## amorphous SiO$_{2}$ surface at a coverage of 4.1 Si-CH$_{3}$ groups per nm², O atom (in C3H6O2; bonded to C, and to Si of the surface) of reacted EtCOOH (turned into C4H9O2 (with CH3 from the slab, on Si)), at a coverage of 0.69/nm²
HSE06 ΔSCF on r²SCAN+rVV10 geometries results
remark: not checked against measurements; one small patch, and a learned potential made the glass; other products may be lower
core-level O 1s binding-energy shift (relative to O bonded to C in gaseous EtCOOH): -1.06 eV

## HfZrO4 (Pc), vacancy of Hf, polar orthorhombic phase, Hf and Zr in alternate (001) planes, charge -3, spin 1/2, about C1 symmetry, nucleus: Zr with 7 O at 2.00 to 2.31 Å, 2.14 Å from the atom with the most spin
DD-PBE0 on HSE06 geometries results
remark: this charge is never the stable one; the isotropic part lacks core polarization
axial hyperfine parameter b of ⁹¹Zr (defined by A∥ = a + 2b): -0.92 MHz

## SiI4 adsorbed on Ni-terminated δ-Ni2Si(100) (axes b < a < c)
detailed balance with unit sticking on RPBE//rev-vdW-DF2 results
remark: the same calculation in rev-vdW-DF2 missed its lab check on binding energies; some starts fell apart, so it may be short-lived
lg(k$_{des}$/s⁻¹) at T = 200 °C: 11.1
lg(k$_{des}$/s⁻¹) at T = 300 °C: 12.1
lg(k$_{des}$/s⁻¹) at T = 400 °C: 12.7

## aqueous-phase reaction of F⁻ with Ge(SiH$_{3}$)F$_{2}$-H (SiGe cluster model) that breaks the Ge-H bond, 3 additional explicit water molecules, 1 M etchant, associative pathway, not the lowest path found
LC-ωPBE-D3(BJ)/SMD//B3LYP-D4 results
remark: this method missed its lab check; rough, as a constrained structure stands in for a saddle; ωB97M-V's barriers for Ge and SiGe are far above those from measured etch rates
ΔG‡(25 °C, largest rise from reactants or any earlier minimum): 148.4 kJ mol⁻¹

## aq. reaction producing NH$_{3}$ + Si(OH)$_{4}$ from Si(OH)$_{3}$(NH$_{2}$) + H$_{2}$O, purely implicit solvation in pure water, undissociated molecules at 1 M
r²SCAN-D4/SMD//B3LYP-D4 results
remark: checked against only a few measurements
Gibbs free energy of reaction at 25 °C: -47.3 kJ mol⁻¹

## He + F system (two neutral atoms in free space), lowest-lying electronic state obtained
scalar-relativistic r²SCAN results
HOMO energy at 0.25 Å: -2.92 eV
HOMO energy at 0.3 Å: -2.99 eV
HOMO energy at 0.35 Å: -3.06 eV
HOMO energy at 0.4 Å: -3.11 eV
HOMO energy at 0.45 Å: -3.14 eV
HOMO energy at 0.5 Å: -3.17 eV

## wurtzite AlN co-doped with Li (4.17% of cation sites) and P (4.17% of cation sites), zero pressure, one Al$_{44}$Li$_{2}$P$_{2}$N$_{48}$ SQS
r2SCAN results
piezoelectrically stiffened longitudinal sound velocity along the c axis: 10.95 km s⁻¹

## H-transfer step from adsorbed CH$_{3}$CH(CH$_{3}$)OH to the W(110) surface, CH$_{3}$CH(CH$_{3}$)OH* → CH$_{3}$CH(CH$_{3}$)O* + H*
harmonic transition-state theory on rev-vdW-DF2 results
remark: this method missed its lab check on barriers
decadic logarithm of the forward rate coefficient in s⁻¹ at 200 °C: 11.2
decadic logarithm of the forward rate coefficient in s⁻¹ at 300 °C: 11.5
decadic logarithm of the forward rate coefficient in s⁻¹ at 400 °C: 11.6
log10(k$_{rev}$/s⁻¹) at 300 °C, per site at unit coverages: -2.2
log₁₀ of the surface reaction probability per collision from the gas phase at 300 °C: 0.0

## gas-phase reaction PhMe → cyclo[CCHCHCHCHCH] + CH3
a collision-limit estimate on ωB97M(2)//PBE0-D3(BJ) with Lindemann falloff results
remark: not checked against measurements
log10(k$_{max}$ / s⁻¹) at 300 °C in 100 Pa N$_{2}$, with k$_{max}$ an upper bound on the rate constant: -21.7

## the reaction N(CH3)2* → CH3NCH2* + H* on Mo(110)
rev-vdW-DF2 results
remark: not checked against measurements
energy change of the surface reaction, each species adsorbed on its own: -0.80 eV

## Ga-doped 4H-SiC (P6₃mc, 1.0×10²¹ cm⁻³, 2.08% of Si sites substituted), neutral dopants periodically arranged on hexagonal sites (4 C neighbors, symmetry 3m), undoped lattice constants from r2SCAN, SOC omitted
r2SCAN results
remark: not checked against measurements; another form is close in energy, and other methods may prefer it
Fermi-surface band velocity as a fraction of the undoped band's, corrected for folding by the dopant superlattice: 0.90
Bloch spectral weight of the unfolded band at the Fermi level E$_{F}$: 84 %
Ga-derived fraction of the band at the Fermi level E$_{F}$: 4.0 %
Fermi-surface band character from the original atom on the dopant site, before substitution: 0.5 %

## Si(111) with every top Si atom bearing a single H, etch step (*Si)GeBr3 + Br(g) → *Si• + GeBr4(g) (Br• breaking the last Ge-Si back bond, from the Ge side), 1.15 nm² slab cell
RPBE//r²SCAN+rVV10 results
remark: r2SCAN+rVV10 missed its lab check on barriers; a barrierless path may exist; semilocal DFT tends to lower or remove radicals' barriers; the saddle covers only a later part of the step
energy barrier from the adsorbed state: 0.46 eV
overall activation energy with desorption included, taken as the largest climb from any state to a later one: 0.46 eV

## wurtzite AlN with Mg on 4.17% of the cation sites and Ta on 2.08% of the cation sites, stress-free, one quasi-random Al45Mg2TaN48 cell, lowest unconstrained path found for polarization reversal in 48 formula units
r²SCAN+rVV10 results
transition-state cell volume normalised by the number of cation sites: 21.45 Å3
c/a ratio at the transition state: 1.609
theoretical energy gap (at the transition state): 3.22 eV

## interstitial Ba in organosilicate glass (SiCOH) with a methyl-to-Si ratio of 1, q = 0, ensemble mean over amorphous models, lowest-energy site in each
HSE06 on r²SCAN geometries results
remark: not checked against measurements; the glass is a bond-switching model
E$_{sol}$ (ref. free Ba atom): -1.47 eV

## AlN(0001) with θ(NH$_{2}$) = 0.75 and θ(NH$_{3}$) = 0.25 per top-layer Al atom, reaction N-H* + Hf(MeCp)2Me(OMe) → N-Hf(MeCp)2Me* + MeOH (with that N pulled off the surface, so that the unit has no bond to the surface; Hf(MeCp)2Me(OMe) = methoxo(methyl)bis(methylcyclopentadienyl)hafnium), 1.00 nm² periodic slab, gas held at 10 Pa
transition-state theory on HSE06-D3(BJ)//r²SCAN+rVV10 results
remark: r2SCAN+rVV10 missed its lab check on sticking probabilities; a higher saddle may lie on the way; the polar slab has an unscreened field; with estimated vibrations
log10[k(250 °C)/s⁻¹] for the adsorbed precursor state reacting: -11.5

## imidazole adsorbed on hydroxylated monoclinic ZrO2(-111), with 4.5 bridging OH per nm², adsorbed as the whole molecule, 0.75 per square nanometre
r²SCAN+rVV10 results
remark: not checked against measurements
adsorption energy (negative if bound): -1.33 eV

## O vacancy occupied by two H in amorphous InGaZnO$_{4}$, averaged over sites, E$_{F}$ = CBM, ½O$_{2}$ and ½H$_{2}$ references
DD-PBE0 results
remark: a learned potential made the glass; not checked against measurements; some of its traps are shallow in r2SCAN, and may ionise in a larger cell
E$_{form}$, charge state 0: 3.82 eV

## reaction of [Cu(C$_{2}$H$_{8}$N$_{2}$)(H$_{2}$O)$_{3}$]²⁺ with C$_{2}$H$_{8}$N$_{2}$ in water to give [Cu(C$_{2}$H$_{8}$N$_{2}$)$_{2}$(H$_{2}$O)$_{2}$]²⁺ and H$_{2}$O, ligand, in any protonation state: ethylenediamine
PBE0-D3(BJ)/SMD//B3LYP-D4 with no outer waters results
remark: the same calculation in ωB97M-V/SMD missed its lab check; the method's mean absolute error on like measurements is 8.8 log units
binding constant expressed as log10 K at 25 °C: 16.0

## H-transfer step from adsorbed CH$_{2}$OH to the Ru(10-15) surface, CH$_{2}$OH* → HCHO* + H*
rev-vdW-DF2 results
d(O–H) at the transition state for the bond being cleaved: 1.40 angstrom
abs(ν$_{imag}$) at the TS, rigid slab: 1252 cm-1
transition-state net Bader charge of the adsorbate: -0.40 e
E$_{ZPE}$(TS) − E$_{ZPE}$(IS): -0.22 eV

## the reaction CH2C(CH)N* → CHC(CH)N* + H* on Si-terminated CoSi2(111)
r²SCAN+rVV10//rev-vdW-DF2 results
remark: not checked against measurements
energy change of the surface reaction, each species adsorbed on its own: 0.43 eV

## Ti(NH$_{2}$)Cl$_{2}$(ads) → TiCl$_{2}$(ads) + NH$_{2}$(ads) on mixed-terminated (N/Ti) TiN(100)
harmonic transition-state theory on RPBE//rev-vdW-DF2 results
decadic logarithm of the forward rate coefficient in s⁻¹ at 200 °C: -1.4
decadic logarithm of the forward rate coefficient in s⁻¹ at 300 °C: 1.0
decadic logarithm of the forward rate coefficient in s⁻¹ at 400 °C: 2.8
log10(k$_{rev}$/s⁻¹) at 300 °C, per site at unit coverages: 9.0

## reaction [Fe(H$_{2}$O)$_{6}$]²⁺ + C$_{2}$H$_{6}$O$_{7}$P$_{2}$²⁻ ⇌ [Fe(C$_{2}$H$_{6}$O$_{7}$P$_{2}$)(H$_{2}$O)$_{4}$] + 2 H$_{2}$O in aqueous solution, ligand, in any protonation state: 1-hydroxyethane-1,1-diphosphonate
PBE0-D3(BJ)/SMD//B3LYP-D4 with 12 explicit outer waters results
remark: the same calculation in ωB97M-V/SMD missed its lab check; the method's mean absolute error on like measurements is 2.2 log units
binding constant expressed as log10 K at 25 °C: 8.2

## gas-phase dissociative electron attachment e⁻ + HiPr-amd → CH3CHNHC(CH3)NCH(CH3)2⁻ + CH3, parent molecule: N,N'-diisopropylacetamidine
r²SCAN-D4//ωB97X-D3(BJ) results
remark: not checked against measurements
thermochemical threshold E$_{th}$(0 K): 3.02 eV

## gas-phase RuO$_{2}$F$_{2}$ fragmenting into RuO$_{2}$F and atomic fluorine
r²SCAN-D4//ωB97X-D3(BJ) results
remark: not checked against measurements
bond strength (BDE, 0 K): 3.36 eV